{"compound": "reaction Ru(cyclo[C(CH(CH3)2)CHCHC(CH2)CHCH])(chd)* → Ru(chd)* + cyclo[C(CH(CH3)2)CHCHC(CH2)CHCH]* on Ru(0001)", "system": "chd: 1,3-cyclohexadiene", "method": "harmonic transition-state theory on optB88-vdW//rev-vdW-DF2", "remark": "the same calculation in rev-vdW-DF2 missed its lab check on barriers; an adsorbate's ring lies on the surface, and has nearly left its metal", "log10 of the forward rate constant in s⁻¹ (200 °C)": 5.6, "log10 of the forward rate constant in s⁻¹ (300 °C)": 6.9, "log10 of the forward rate constant in s⁻¹ (400 °C)": 7.8}
{"compound": "Rh(Me-amd)(CO)2* → Rh(CH3NC(CH3)NCH2)(CO)2* + H* over Rh(111) at 10.2 preadsorbed O per nm²", "system": "1.57 nm² cell, Me-amd: N,N'-dimethylacetamidinate", "method": "harmonic transition-state theory on rev-vdW-DF2", "remark": "this method missed its lab check on clean surfaces' barriers; may be too fast, as any rise to the separated fragments isn't counted", "log10 of the forward rate constant in s⁻¹ (200 °C)": 7.5, "log10 of the forward rate constant in s⁻¹ (300 °C)": 8.7, "log10 of the forward rate constant in s⁻¹ (400 °C)": 9.6}
{"compound": "reaction Ir(hfac)(CO)2* → Ir(CF3C(O)CC(CF3)O)(CO)2* + H* on Ir(211) precovered with 7.7 NH per nm²", "system": "1.82 nm² cell, hfac: hexafluoroacetylacetonate", "method": "harmonic transition-state theory on r²SCAN+rVV10//rev-vdW-DF2", "remark": "the same calculation in rev-vdW-DF2 missed its lab check on clean surfaces' barriers; an adsorbed state may be short-lived; it may split as it lands; the barrier may be far too high, as the path may not begin at the reactant's lowest pose; may be too fast, as any rise to the separated fragments isn't counted", "log10 of the forward rate constant in s⁻¹ (200 °C)": 0.1, "log10 of the forward rate constant in s⁻¹ (300 °C)": 2.2, "log10 of the forward rate constant in s⁻¹ (400 °C)": 3.7}
{"compound": "reaction MoH2Cp2* → MoHCp2* + H* on Mo(110) precovered with 1.1 (Cp) per nm²", "system": "surface cell area 1.75 nm²", "method": "harmonic transition-state theory on rev-vdW-DF2", "remark": "this method missed its lab check on clean surfaces' barriers; an adsorbate's ring lies on the surface, and has nearly left its metal; it may split as it lands; may be too fast, as any rise to the separated fragments isn't counted", "log10 of the forward rate constant in s⁻¹ (200 °C)": 12.2, "log10 of the forward rate constant in s⁻¹ (300 °C)": 12.4, "log10 of the forward rate constant in s⁻¹ (400 °C)": 12.6}